Formula; Symmetry; Case; Functional; Remark; Result; experiment
CrZn₄ intermetallic; I4/m; (1 1 0) surface, 4.2 Å film; DFT-PBEsol; -; electron work function 4.09 eV; -
As₂Co₂O₇; P1; neutral F interstitial (Fᵢ), 33-atom cell; DFT-PBEsol; not the ground state; maximum host-atom displacement 0.448 angstrom; -
lanthanum yttrium nickel germanide (LaYNi₂Ge₄); Amm2; -; DFT-HSE06; -; N(E) within ~0.2 eV of EF 0.344 states/eV per atom; -
silver indium zirconium telluride (AgInZrTe₃); P2₁/m; -; DFT-r2SCAN; -; heat of formation -0.62 eV/atom; -
potassium gold chloride (KAuCl₄); P2₁/c; (0 0 1) surface, 18.1 Å film; HSE03; -; electron affinity (EA) 4.81 eV; -
AlAsInSb; R3m; -; r2SCAN50; -; "calculated widest gap in the density of states around EF 2.318 eV; calculated energy gap between occupied and unoccupied states 2.318 eV"; -
Cd5S2SeTe2; Cm; neutral S vacancy (site 1 of 2), 30-atom cell; DFT-HSE06; -; "calculated widest gap in the density of states around EF 1.637 eV; calculated energy gap between occupied and unoccupied states 1.637 eV"; -
Ag₂CdSe₄Si; I4̄2m; substitutional Mg on the Ag site (MgAg), 1 in 8; DFT-PBEsol; -; "calculated widest gap in the density of states around EF 0.231 eV; calculated energy gap between occupied and unoccupied states 0.000 eV"; -
vanadium tungsten carbide (VWC₂); Imm2; -; r2SCAN-L; -; calculated energy band gap 0.00 eV; -
HgMg₂S₂Se; Cm; -; DFT-PBEsol; -; θD from the mean sound velocity 215.5 K; -
BSSe₂Y₄; Cmmm; -; DFT-r2SCAN; -; heat of formation -1.74 eV/atom; -
CaTa3O8; Cm; -; DFT-r2SCAN; -; N(E) within ~0.4 eV of EF 0.242 states/eV per atom; -
As₂Fr₂Ge; Ibam; -; DFT-PBEsol; without LO-TO splitting; top zone-centre optical mode 261 cm⁻¹; -
CrIr intermetallic; P6̄m2; (112̄0) surface, 6.6 Å film; DFT-PBEsol; -; N(E) within ~0.2 eV of EF 1.103 states/eV per atom; -
In5Ga2AsSb6; Cm; Ge substituting for Ga (next to 1 As and 3 Sb), 1 in 6; DFT-HSE06; -; calculated energy gap between occupied and unoccupied states 0.000 eV; -
AsS₂Sc₄Se; Cmmm; -; DFT-r2SCAN; -; average bond length from S to its 6 closest atoms 2.681 angstrom; -
magnesium cadmium germanide (MgCdGe); F4̄3m; -; LDA (VWN); doubtful: it includes the strain energy of another functional's geometry; alloy formation enthalpy from the Fm3̄m parent compounds Mg₂Ge and Cd₂Ge -31.93 meV per atom; -
RuRh₂Ga₃ intermetallic; P3̄m1; (101̄0) surface, 7.3 Å film; DFT-r2SCAN; -; electron work function 4.50 eV; -
VWSn; I4/mmm; -; DFT-PBEsol; -; cell volume per atom 17.6 Å^3/atom; -
AsS₂Sb₂; C2/m; substitutional In on the Sb site (InSb) (3-fold site), 1 in 12; r2SCAN+rVV10; doubtful: it includes the strain energy of another functional's geometry; substitution energy 0.16 eV; -
Au₇CuAl₂ intermetallic; I4/mmm; -; DFT-PBEsol; -; N(E) within ~0.4 eV of EF 0.316 states/eV per atom; -
aluminum selenide (Al₂Se₃); Cmc2₁; -; PET-OMat-S+D3(BJ) (machine-learned potential); -; bulk modulus B0 37 GPa; -
BaI2O6; C2/c; (110) surface, 12.3 Å film; DFT-HSE06; -; "average nearest-neighbor distance 1.897 angstrom; slab thickness between the outermost nuclei 11.85 angstrom; shortest interatomic distance 1.784 angstrom"; -
biphosphammite (H₆NO₄P); -; substitutional Si on the P site (SiP), 1 in 4; mBEEF; doubtful: the cell's symmetry or starting geometry may have kept it from a lower structure; largest local magnetic moment (spin contribution) 0.217 μB; -
BaCaSn; Pnma; (010) surface, 7.9 Å film; HISS; -; electron affinity (EA) 2.89 eV; -
Fe4Ni5; I4/mmm; (100) surface, 15.0 Å film; DFT-r2SCAN; -; electron work function 4.21 eV; -
SrAl2P2; P63/mmc; -; DFT-r2SCAN; -; "cell length a 3.901 angstrom; c-axis lattice parameter 17.28 angstrom"; -
silver iodide (AgI); P6₃mc; -; HSE06+D3(BJ); -; "calculated widest gap in the density of states around EF 2.545 eV; calculated energy gap between occupied and unoccupied states 2.545 eV"; AgI (cubic): band gap 2.8 eV
K2AuCoO4; Amm2; (010) surface, 6.6 Å film; r2SCAN+rVV10; doubtful: it includes the strain energy of another functional's geometry; γ_surf 0.34 J m⁻²; -
LaY₂Fe₄Ni₅ intermetallic; C2; -; BEEF-vdW; -; magnetic moment per atom 0.82 μ_B/atom; -
niobium gallium nitride (Nb₂GaN); P6₃/mmc; neutral Ar interstitial (Arᵢ), 32-atom cell, from the pure elements; vdW-DF3-opt1; doubtful: it includes the strain energy of another functional's geometry; E_form 7.47 eV; -
Ga₂InSeTe₂; Cm; two-dimensional crystal, 1 layer; optB88-vdW; -; me* 0.31 m_0; -